DFT results

Q: What does DFT-HSE06 give for W interstitial migration in rhombohedral LiO$_3$Ta (charge state +6) (remark: In r2SCAN a form with the displaced host atom further from the guest, or the host further rearranged, lies up to 0.2 eV below the lowest compact form; In r2SCAN the search met a form with two or more host atoms on other elements' sites, 3.4 eV under the path's top; The lowest form's or the saddle's largest moves, in the smaller cell and then in HSE06, add up to over 0.8 Å, so HSE06's value is less sure)?
A: The ΔE$_m$ for 3D migration is 4.48 eV.

Q: What does DFT-HSE06 give for K migration by the interstitial mechanism in Ge (Fd-3m) (diamond-cubic, charge +1)?
A: The ΔE$_m$ for 3D migration is 1.41 eV.

Q: What does r2SCAN on a learned potential's paths give for vacancy-mediated Si self-diffusion in Si-I (path: the easiest)?
A: The migration barrier is 0.45 eV.

Q: What does DFT-HSE06 give for Br interstitial migration in wurtzite OZn (charge state +1) (remark: In r2SCAN a form with the displaced host atom further from the guest, or the host further rearranged, lies up to 0.2 eV below the lowest compact form; this method missed its lab check)?
A: The E$_m$ in the (0 0 1) plane is 0.60 eV.

Q: What does RPA+ on r2SCAN's orbitals give for H interstitial migration in 4H-CSi (charge state +1) (remark: this method missed its lab check)?
A: The E$_m$ in the (0 0 1) plane is 0.59 eV.

Q: What does DFT-r2SCAN give for Br interstitial migration in zinc-blende AsGa (charge state -1) (remark: not checked against measurements)?
A: The ΔE$_m$ for three-dimensional migration is 0.82 eV.

Q: What does RPA+ on HSE06's orbitals give for Au interstitial migration in α-quartz O$_2$Si (charge state +1) (remark: this method missed its lab check)?
A: The diffusion barrier along [0 0 1] is 0.30 eV.

Task: estimate the DFT-HSE06 result for Zr migration by the vacancy mechanism in HfO2 (Pca21) (polar orthorhombic, on Hf's site, paired with a vacancy of Hf, charge -4) (remark: The r2SCAN search in 96 sites also met a path whose top is at only about 2.3 eV).
Answer: E$_m$ in the (0 1 0) plane 2.79 eV and maximum E$_{saddle}$ among steps that move the dopant 2.80 eV

Task: estimate the DFT-r2SCAN result for F migration by the vacancy mechanism in GeO2 (P42/mnm) (rutile, on O's site, paired with a vacancy of O, charge +3) (remark: The guest and the vacancy have formal charges of one sign, so they may repel, and be kept together only by the definition).
Answer: migration energy barrier along the [0 0 1] direction 1.72 eV, maximum E$_{saddle}$ among steps that move the dopant 1.70 eV and migration barrier ΔE$_m$ in all three dimensions (upper limit) 1.83 eV

Task: estimate the r2SCAN+rVV10 on a learned potential's paths result for Al migration by the interstitial mechanism in In3AlAs4 (P-43m) (charge: 3, path: the easiest).
Answer: migration barrier 1.22 eV

Q: What does r2SCAN on a learned potential's paths give for Ge interstitial migration in GeZr (Pnma) (path: the easiest)?
A: The migration barrier is 0.48 eV.

Task: estimate the DFT-HSE06 result for Al interstitial migration in zinc-blende GaP (charge state +1).
Answer: ΔE$_m$ for three-dimensional migration 1.32 eV

Q: What does DFT-HSE06 give for Ge interstitial migration in bixbyite In$_2$O$_3$ (charge state +2)?
A: The ΔE$_m$ for 3D migration is 0.90 eV.

Task: estimate the RPA+ on r2SCAN's orbitals result for S interstitial migration in β-N$_4$Si$_3$ (charge state -2) (remark: this method missed its lab check).
Answer: diffusion barrier along [0 0 1] 0.09 eV

Q: What does RPA+ on r2SCAN's orbitals give for vacancy-mediated Y self-diffusion in orthorhombic F$_3$Y (charge state -3) (remark: In 64 sites r2SCAN's value is 2.99 eV, so it may not be converged with the cell's size; not checked against measurements)?
A: The E$_m$ (second-shortest jump, 3.85 Å) is 2.86 eV.

Task: estimate the RPA+ on r2SCAN's orbitals result for Li migration by the interstitial mechanism in Ga2O3 (β-phase, charge +1) (remark: this method missed its lab check).
Answer: diffusion barrier along [0 1 0] 0.36 eV

Task: estimate the DFT-HSE06 result for Co migration by the interstitial mechanism in ZnTe (F-43m) (zinc-blende, charge +1, unpaired electrons: 2) (remark: The search reached its limit of time before it had tried every likely hop, so a lower path is likelier than usual).
Answer: ΔE$_m$ for 3D migration 0.40 eV

Task: estimate the DFT-r2SCAN result for F interstitial migration in zinc-blende BN (charge state +1) (remark: r2SCAN's barrier changed by +0.38 eV from the smaller supercell to the larger, so it may not be converged in the cell's size; this method missed its lab check).
Answer: ΔE$_m$ for three-dimensional migration 1.57 eV

Q: What does DFT-r2SCAN give for Pt migration by the vacancy mechanism in Rh (Fm-3m) (fcc, on Rh's site, paired with a vacancy of Rh)?
A: The ΔE$_m$ for 3D migration is 1.89 eV, the maximum E$_{saddle}$ among steps that move the dopant is 1.82 eV, the activation energy of diffusion is 3.58 eV, the vacancy formation energy (VFE) is 1.81 eV and the binding energy between a solute atom and a vacancy (positive if favourable) is 0.11 eV.

Task: estimate the CCSD(T) embedded in RPA+ result for H migration by the interstitial mechanism in ZnS (zinc-blende, charge +1) (remark: this method missed its lab check).
Answer: ΔE$_m$ for three-dimensional migration 0.68 eV

Task: estimate the RPA+ on HSE06's orbitals result for vacancy-mediated La diffusion on the Zr sublattice in monoclinic O$_2$Zr (charge state -5) (remark: this method missed its lab check).
Answer: diffusion barrier along [0 0 1] 2.87 eV

Q: What does DFT-HSE06 give for B migration by the interstitial mechanism in La2O3 (P-3m1) (hexagonal, charge -1, unpaired electrons: 2) (remark: If the spin changes on the way, to 0 unpaired electrons, the barrier in r2SCAN could be as low as 1.32 eV; If the spin changes on the way, to 0 unpaired electrons, the barrier in HSE06 could be as low as 1.39 eV)?
A: The E$_m$ in the (0 0 1) plane is 1.91 eV.

Q: What does r2SCAN+rVV10 on a learned potential's paths give for Ag interstitial migration in AgGaSe$_3$Zn (Cm) (ion charge: 1, path: the easiest)?
A: The migration barrier is 0.02 eV.

Q: What does r2SCAN+rVV10 on a learned potential's paths give for Se migration by the interstitial mechanism in Cd4TeSe3 (P-43m) (path: the easiest)?
A: The migration barrier is 0.46 eV.

Task: estimate the r2SCAN on a learned potential's paths result for vacancy-mediated Ca self-diffusion in AuCa$_6$In$_2$ (P4$_2$/mnm) (path: the easiest).
Answer: migration barrier 0.75 eV

Q: What does DFT-HSE06 give for F migration by the interstitial mechanism in Si2N2O (orthorhombic, charge -1) (remark: this method missed its lab check)?
A: The diffusion barrier along [0 0 1] is 0.95 eV.

Q: What does DFT-r2SCAN give for vacancy-mediated P diffusion on the N sublattice in wurtzite AlN (charge state +1)?
A: The E$_m$ in the (0 0 1) plane is 4.90 eV, the maximum E$_{saddle}$ among steps that move the dopant is 3.63 eV and the migration barrier ΔE$_m$ in all three dimensions (upper limit) is 5.00 eV.

Q: What does DFT-r2SCAN give for Mo migration by the vacancy mechanism in Ru (P63/mmc) (hcp, on Ru's site, paired with a vacancy of Ru)?
A: The ΔE$_m$ for 3D migration is 2.37 eV, the maximum E$_{saddle}$ among steps that move the dopant is 1.58 eV, the activation energy of diffusion is 5.20 eV, the vacancy formation energy (VFE) is 2.89 eV and the binding energy between a solute atom and a vacancy (positive if favourable) is 0.05 eV.

Q: What does DFT-r2SCAN give for Ti interstitial migration in bulk 2H-S$_2$W (charge state +1, unpaired electrons: 3) (remark: this method missed its lab check)?
A: The E$_m$ in the (0 0 1) plane is 0.84 eV.

Q: What does DFT-HSE06 give for Li interstitial migration in ordered zinc-blende GeSi (charge state +1)?
A: The ΔE$_m$ for 3D migration is 0.56 eV.

Task: estimate the RPA+ on r2SCAN's orbitals result for vacancy-mediated Al diffusion on the Sn sublattice in rutile O$_2$Sn (charge state -5) (remark: The guest and the vacancy have formal charges of one sign, so they may repel, and be kept together only by the definition; this method missed its lab check).
Answer: ΔE$_m$ for three-dimensional migration 2.02 eV

Q: What does DFT-r2SCAN give for vacancy-mediated Ge diffusion on the Al sublattice in θ-Al$_2$O$_3$ (charge state -2) (remark: this method missed its lab check)?
A: The diffusion barrier along [0 1 0] is 3.01 eV.